## La2BiS (space group R-3m)
r2SCAN+rVV10 results
states at Fermi level with spin-orbit coupling: 0.52 per eV per atom